Computed values

[HSE06 on r²SCAN+rVV10 geometries] unsupported (110) nanosheet comprising 6 cationic layers of t-ZrO₂ (P42/nmc), planes indexed in a 3.6 Å × 3.6 Å × 5.2 Å cell, 3 O → 2 N exchanges at a coverage of 1 per 26 Å² cell on each face (remark: not checked against measurements; it may have no barrier to the lower form; only metastable): surface energy per unit area (mean of both faces, relative to the crystal and free NH3 and H2O at 0 K) = 4.58 J/m^2, energy with respect to the bulk monoclinic (P21/c) phase and isolated NH₃ and H₂O molecules at 0 K = 1356.1 meV per cation, formation energy from the clean slab per 2 N substituted for 3 O (NH₃ consumed, H₂O released, negative if exothermic) = 4.618 eV, absolute electrostatic potential energy difference between the vacuum regions on either side of the slab = 1.84 eV, Δ(E_vac − E_VBM) relative to the bare film (bulk VBM, mean of the two faces) = -0.74 eV
[PBEsol on r²SCAN+rVV10 geometries] a free-standing (101) film of 5 cation layers cut from tetragonal (P42/nmc) Hf0.5Zr0.5O2, indexed on a 3.6 × 3.6 × 5.2 Å cell, Hf and Zr in alternate planes, with 4 HF taken up on each face per 45 Å² cell (remark: not checked against measurements; it may have no barrier to the lower form; only metastable): surface energy per unit area (mean of both faces, relative to the crystal and free HF at 0 K) = -0.91 J/m^2, energy with respect to the bulk monoclinic (P21/c) phase and isolated HF at 0 K = -149.3 meV per cation, ΔE_ads per HF vs. the bare slab (exothermic if negative) = -1.496 eV
[one-shot HSE06 on r²SCAN+rVV10 orbitals and geometries] vacuum-separated HfO₂ (110) slab containing 5 cation layers and constructed from the monoclinic structure (space group P21/c), without adsorbed species (remark: not checked against measurements): surface energy per unit area (mean of both faces) = 1.73 J/m^2, E_rel (reference: bulk monoclinic P21/c) = 819.1 meV per cation